Calculated properties

Calculations on Ti3W2Cu5 (space group P3m1) (at 10 gigapascals) with AM05 (remark: doubtful: the average over energy may be far from the value at the Fermi level itself, and can even change the other way) yield a N(E) within ~0.2 eV of EF of 0.913 states/eV per atom.

With r²SCAN+rVV10, we obtain for antiperovskite CdCNi3 a N(E) within ~0.2 eV of EF of 0.809 states/eV per atom.

With RPBE, we obtain for CrTiMoN3 (space group P3m1) (constrained to the CrTiZrN3 lattice) a N(E) within ~0.2 eV of EF of 0.484 states/eV per atom, a spin polarization around the Fermi energy of -8.33 % and a highest spin magnetic moment among all atomic sites of 2.354 μB.

Calculations on IrCo2CuAl2 (space group P-4m2) with PBEsol (remark: not the ground state; doubtful) yield a N(E) within ~0.2 eV of EF of 0.966 states/eV per atom.